Calculations on randomly placed Sn atoms on Mo sites in Mo (space group Im-3m) (12.0 per 100 lattice sites) with PBEsol yield a density ρ of 10.4 g/cc and a relative volume difference from the pristine crystal with the same number of sites (uncertain by 0.5 percentage points or more) of 3.5 %.

Calculations on Al2O3/In0.5Ga0.5As(110) interface with a nearby indium vacancy (distance 7.0 Å into In0.5Ga0.5As from interface 2, (110) lower face of In0.5Ga0.5As meeting Al2O3, site coordinated by 4 As) with HSE06 (remark: one site in one model; a metastable level; the defect moves or rebonds away from this site; this method missed its lab check) yield a thermodynamic charge-state transition energy (+3/+2) from the valence band top of In0.5Ga0.5As of 0.36 eV, a conduction band minimum of In0.5Ga0.5As minus the (+3/+2) charge transition level of 0.16 eV, an Et − Ev (+3/+2), a-Al2O3 of 3.71 eV and an E_CBM(a-Al2O3) − ε(+3/+2) of 1.73 eV.

With r2SCAN, we obtain for an O atom (bonded to 2 Ga and 1 Zn; 3.29 Å from the defect) at an O vacancy holding one H (charge +1; as H on metal; the missing O was bonded to 3 In and 1 Ga; nearest metals In at 2.3 Å, In at 2.4 Å, Ga at 2.4 Å, In at 2.5 Å and Ga at 2.8 Å) in amorphous oxide with a metal composition of In:Ga:Zn = 2:3:1 (remark: such values missed their lab check; a learned potential made the glass) a C_Q(¹⁷O) of 5.62 MHz and a quadrupole asymmetry parameter η of 0.54.

Calculations on initially bare 4H-SiC(11-20), after adsorbing 14.9 HCl per nm² (1.07 nm² cell) with r2SCAN+rVV10 (remark: a rebuilt layer, which a real surface needn't reach) yield a mean Bader charge of lifted surface Si bonded to 2 Cl from the added atoms, before modification of 2.76 e, an average Bader atomic charge after the modification, for lifted surface Si bonded to 2 of the added Cl of 2.93 e, a Si–C bond length before modification, averaged over the intact back bonds of raised surface Si bonded to 2 added Cl of 1.772 Å and a mean intact Si–C back-bond length after modification for a raised surface Si atom bound to 2 added Cl of 1.918 Å.